When Al<sub>2</sub>PAs (No. 26) is calculated with PBE, the static dielectric constant is 11.0. We ran MACE-MPA-0+D3(BJ) (machine-learned potential) on Hf<sub>2</sub>S<sub>3</sub>Se (No. 8) and found that its volume is 22.1 Å³ per atom.